DFT results

When Pnma PtSi(101) on P-4m2 InGaAs2(112) [zincblende (110)] is calculated with r2SCAN+rVV10 (remark: this method failed a lab check: work of separation), the work of separation (WoS) is 1.36 J/m^2.
We ran r2SCAN+rVV10 on Ia-3 AgSbF6(110)/F-43m InSb(110) and found that its work of separation (WoS) is 0.69 J/m^2, its d_min (film–substrate) is 2.36 Å and its interfacial dipole is 1.87 eV.